At the r2SCAN+rVV10 level, Br6NpRb [C2/m, No. 12] shows an n-type DOS effective mass of 3.6 m₀, a conduction-band effective DOS at 300 K of 1.7e+20 per cm³, a CB1–CB2 separation within the CBM spin channel of 0.05 eV, an effective mass of a hole (m*h) of 4.5 m₀, a hole density-of-states effective mass of 4.9 m₀ and an effective density of states at the valence band edge at 300 K of 2.7e+20 per cm³.
According to r2SCAN+U, Li3CeBr6 [C2] has a magnetization of 0.042 T.
At the r2SCAN meta-GGA level, RuSn2Y2 [C2/m, No. 12] shows a volume-specific absorption cross-section σ_abs/V of a small sphere in H₂O (400–700 nm) of 17 μm²/μm³ and a volume-specific absorption cross-section σ_abs/V of a small sphere in H₂O (700–1350 nm) of 5.8 μm²/μm³.
At the r2SCAN meta-GGA level, CeP2Ru2 [I4/mmm, No. 139] shows a mean Bader atomic volume of cerium of 18.6 Å^3, a mean Bader atomic volume of ruthenium of 15.7 Å^3 and a mean Bader atomic volume of phosphorus of 15.4 Å^3.
According to r2SCAN meta-GGA, GaPtZr2 [P2_1/m, No. 11] has a DOS at EF of 0.85 per eV per atom.
According to r2SCAN+U, CeF6Fe [Fm-3m, No. 225] has an energy above hull (E_hull) of 80 meV per atom and a density ρ of 3.37 g/cc.
According to r2SCAN+rVV10, Y3Sb2Se [Immm] has an electric field gradient Vzz at Sb of -0.78 ×10²¹ V/m², an EFG asymmetry parameter η at the Sb site of 0.45, a magnitude of CQ(Sb) of 10.3 MHz, a highest-frequency Sb NQR line of 2.97 MHz, an electric field gradient Vzz at Se of -1.86 ×10²¹ V/m² and an EFG asymmetry parameter η at the Se site of 0.70.
At the r2SCAN+rVV10 level, AgEu2Te4 [P-4m2, No. 115] shows an Ag–Te nearest-neighbor distance of 2.79 Å, a NN Te–Te separation of 3.15 Å and a Eu–Te nearest-neighbor distance of 3.30 Å.
At the r2SCAN+rVV10 level, Ni2VTeSe2 [P21/m] shows a per-atom electron population of the occupied Te(5p) states of 4.2, an occupied Te 5p band centre relative to EF of -3.44 eV, a per-atom electron population of the occupied Se(4p) states of 4.5 and an occupied Se 4p band centre relative to EF of -3.87 eV.
According to r2SCAN+U, CeCl6Pu [P-6, No. 174] has a ΔHf of -2.59 eV atom⁻¹.
At the r2SCAN meta-GGA level, GeIrRuZn [F-43m, No. 216] shows a shear modulus G of 97.9 GPa, a Young modulus of 259 GPa, a Poisson's ratio ν of 0.32, a density ρ of 13.3 g/cc, a B of 240 GPa and a universal anisotropy index A^U of 0.08.
According to r2SCAN meta-GGA, Cu3F9K [Amm2, No. 38] has a mean Bader atomic volume of potassium of 22.5 Å^3, a mean Bader atomic volume of copper of 7.3 Å^3 and a mean Bader atomic volume of fluorine of 14.2 Å^3.
According to r2SCAN+rVV10, ClO3TlU [P2_1/m, No. 11] has an energy separation between the two highest valence bands of 0.32 eV.
At the r2SCAN meta-GGA level, NiPtSi2Sr [I-4m2, No. 119] shows a free-carrier plasma energy without interband screening of 5.22 eV, a smallest eigenvalue of the unscreened plasma frequency tensor of 5.05 eV, a lowest plasmon energy ħω_pl of 15.43 eV, a quasi-static Q_LSPR (−ε1/ε2) at 633 nm of 0.27, an αs (opaque sample) of 41 % and a visible light transmittance of a 10 nm film of 47 %.
According to r2SCAN+rVV10, Bi2EuMg2 [P-3m1, No. 164] has a B/G ratio of 1.46, a longitudinal wave velocity of 3.37 km/s, a transverse sound velocity of 2.01 km/s, a Debye velocity of 2.23 km/s, a θ_Debye of 212 K and a κph,min of 0.42 W m-1 K-1.
According to r2SCAN+U, Ba3MnSb2O9 [C2/c] has a total magnetic moment per atom of 0.00 μB/atom.